Computed values

Q: What does BEEF-vdW give for F6 Li1 Rb1 Zn1 in P312, #149 (ε_[0001] = -1.5%, uniaxial)?
A: The total energy per atom referenced to zero strain is 0.450 meV/atom and the tension-positive uniaxial stress is -0.308 GPa.

Q: What does DFT-PBEsol give for K1 Mg2 Rb1 Sb2 in P4mm, #99?
A: The second-order elastic constant C33 is 34.04 GPa, the second-order elastic constant C44 is 10.29 GPa, the ν_H is 0.247, the speed of sound (longitudinal, polycrystalline) is 3.456 km/s, the S-wave velocity of the polycrystalline material is 2.004 km/s and the elastic Debye temperature θ_D is 208.4 K.

Q: What does rVV10 give for Se1 Sn1 in Fmm2, #42 (under 4 GPa)?
A: The d_max from Se to its first coordination shell is 2.972 Å and the relative volume change is -10.04 %.

Task: estimate the DFT (LDA) result for ThCr2Si2-type SrCo2Si2 in I4/mmm, #139 (remark: doubtful: it includes the strain energy of another functional's geometry).
Answer: enthalpy of formation -0.63 eV atom⁻¹

Q: What does DFT (r2SCAN) give for C1 Sc2 Sn1 in R-3m, #166 (remark: doubtful)?
A: The in-plane Drude plasma frequency is 5.673 eV, the c-axis unscreened plasma energy is 1.930 eV and the out-of-plane (c-axis) ρλ product is 48.95 10⁻¹⁶ Ω m².

Task: estimate the DFT (r2SCAN) result for Bi1 Ce2 O2 in I4/mmm, #139.
Answer: total magnetic moment per atom 0.29 μ_B/atom

Q: What does rSCAN give for Ag1 Ba2 Sr2 in P4/mmm, #123 (remark: doubtful: it includes the strain energy of another functional's geometry)?
A: The enthalpy of formation is -0.09 eV atom⁻¹.

Q: What does PET-OMat-S (machine-learned potential) give for K1 Li1 Se1 in P4/nmm, #129?
A: The Voigt–Reuss–Hill shear modulus is 15.08 GPa, the VRH Young's modulus is 37.26 GPa, the second-order elastic constant C11 is 46.75 GPa, the second-order elastic constant C12 is 10.48 GPa, the second-order elastic constant C13 is 15.57 GPa and the second-order elastic constant C33 is 35.34 GPa.

Q: What does DFT (r2SCAN) give for Mg4IrCu in I422 (at 7.5 GPa)?
A: The average volume per atom is 16.5 A^3/atom.

Q: What does DFT-PBEsol give for Hg4 Mg2 Se3 Te3 in P1, #1?
A: The B_0 is 44 GPa.

Q: What does DFT-PBEsol give for Li2 Se4 Sn1 Th1 in P2/m, #10?
A: The enthalpy of formation is -1.20 eV atom⁻¹.

Task: estimate the optB88-vdW result for SrCaRu2SiGe in P4mm (remark: doubtful: it includes the strain energy of another functional's geometry).
Answer: formation energy referenced to the P4mm phases of SrCaRu2Ge2 and SrCaRu2Si2 -4.639 meV/atom

Task: estimate the DFT (r2SCAN) result for Ca4Cd4SiGe3 in I4mm (remark: without LO-TO splitting).
Answer: ω_max(Γ) 233 1/cm

Q: What does r2SCANh give for PbCd3Te4 in Cm?
A: The average volume per atom is 35.8 A^3/atom.

Q: What does PBEsol+DMFT give for ThCr2Si2-type LaNi2As2?
A: The largest paramagnetic-state d-shell local moment at long times is 0.050 μB, the largest equal-time local magnetic moment of any d shell is 0.976 μB and the m*/m_band is 1.192.

Q: What does DFT-PBEsol give for Ge1 Si2 Ti2 V1 in Cmmm, #65?
A: The elastic Debye temperature θ_D is 427.8 K.